Simulation summary

gas-phase reaction BiCl2(NHMe) → BiCl2 + NHMe by a collision-limit estimate on PBE0-D3(BJ) (remark: not checked against measurements) → upper-limit estimate of log10(k_∞ / s⁻¹) at T = 200 °C -3.5, upper-limit estimate of log10(k_∞ / s⁻¹) at T = 300 °C 0.4, upper-limit estimate of log10(k_∞ / s⁻¹) at T = 400 °C 3.1
gaseous SiMe2(SH), name: dimethyl(sulfanyl)silicon by ωB97M-V//ωB97X-D3(BJ) → Si 3p weight in the excess-electron MO of the relaxed anion 57 %, Si 3s weight in the excess-electron MO of the relaxed anion 21 %, H 1s weight in the excess-electron MO of the relaxed anion 9 %, C 2p weight in the excess-electron MO of the relaxed anion 5 %, r_rms of the extra electron's orbital in the relaxed anion 1.9 angstrom
rutile SnO2 in P42/mnm, B on Sn's site by G0W0@r²SCAN + r²SCAN relaxation energies (remark: the host's gap may be too narrow; the carriers probably lie mostly on the host's atoms; not converged with the cell's size; not checked against measurements) → (3+/2+) triple donor level above the valence band 0.64 eV
the gas-phase oxidative addition Ru(dmbd)(CO)2 + Si2H6 → Ru(SiH3)2(dmbd)(CO)2, dmbd: 2,3-dimethylbutadiene by PW6B95-D3(BJ)//ωB97X-D3(BJ) (remark: the same calculation in ωB97M-V missed its lab check on activation energies) → activation enthalpy ΔH‡ at 298 K for the singlet pathway from isolated reactants -29.8 kJ/mol
unsupported (100) nanosheet comprising 8 cationic layers of t-Hf0.5Zr0.5O2 (P42/nmc), indexing basis (a, b, c) = (3.6, 3.6, 5.2) Å, interleaved Hf and Zr planes, 1×2 surface mesh, both faces bare by r²SCAN+rVV10 (remark: not checked against measurements; the film left that phase as it relaxed, and what it became depends on the search; the k-mesh can miss a band edge) → ionization energy averaged over both surfaces 5.97 eV, mean of the top- and bottom-surface EAs 1.93 eV, computed E_g (counting any surface states) 4.04 eV
beta-Si3N4 in P63/m, Pt on Si's site, net spin 1 μB at charge -1 and 0 μB at charge -2 by HISS (remark: the spin is unsure; such barriers missed their lab check, and real ones can be far lower) → electron capture barrier from Marcus theory (initial charge state -1) 1.16 eV, Marcus barrier for hole capture in charge state -2 2.31 eV
free-standing 2H-MoS2 monolayer with Cl replacing one S atom and a neighbouring S atom missing from the same plane by r²SCAN+rVV10 → favoured charge state q for E_F in the middle of the gap 0.00 e
unsupported (100) nanosheet comprising 8 cationic layers of t-ZrO2 (P42/nmc), indices referred to a 3.6 × 3.6 × 5.2 Å cell, in-plane lattice parameters optimized, as-cut areas used, clean surfaces by LDA on r²SCAN+rVV10 geometries (remark: not checked against measurements) → E_rel of the parent crystal (reference: bulk monoclinic P21/c) 54.7 meV per cation
intermediate of the gas-phase ligand exchange ScCp2Cl + AlH3 → ScHCp2 + AlH2Cl, 2S+1 = 1, both reactant-side and product-side bonds present by ωB97X-D3(BJ) → molar entropy at 298 K and 1 bar referenced to the isolated reactants -165.2 J/(mol K), d(Sc–Al) of the additional bond between the reactants 3.02 angstrom, Mayer bond order of the extra scandium–aluminum bond connecting the two reactant fragments 0.22, sum of Hirshfeld atomic charges Σq over the fragment from reactant 1 0.16 e
Ta(N(CH3)2)4(NH2) adsorbed on N-terminated ε-TaN(10-11) by rev-vdW-DF2 (remark: some starts fell apart, so it may be short-lived) → minimum adsorbate–surface Ta–N distance 2.06 angstrom, d_min(Ta_ads-Ta_surf) 2.98 angstrom, minimum adsorbate–surface N–Ta distance 2.29 angstrom, d(C–H) in the adsorbate 1.14 angstrom, longest Ta–N bond in the adsorbed species 2.33 angstrom, longest C–N bond in the adsorbed species 1.48 angstrom
the gas-phase reaction CH3N(CH3)CHO → HN(CH3)2 + CO by PBE0-D3(BJ) (remark: not checked against measurements) → Δ_rH(298 K) 107.5 kJ/mol, ΔS at 298 K and 1 bar 152 J/(mol K)
hydroxylated (101) surface of α-cristobalite SiO2, 4.9 OH nm⁻², all single silanols, reaction O-Hf(OEt)3* + H2O → O-Hf(OH)(OEt)2* + EtOH (co-reactant's ligand exchange; following O-H* + Hf(OEt)4 → O-Hf(OEt)3* + EtOH; the grafted Hf is bonded to one O and one OH of the surface), surface supercell of 1.63 nm² by r²SCAN+rVV10 → bond distance of the new Hf-O bond in the product state 1.95 angstrom, bond distance of the new H-O bond in the product state 0.98 angstrom